ZnMnIn4S8 (space group No. 8)
functional: r²SCAN+rVV10 and PBEsol+U
static ε_r: 11.0

TiMnIrSi (space group No. 216)
functional: r²SCAN
remark: without LO-TO splitting
highest-frequency Γ mode without LO–TO splitting: 314 cm-1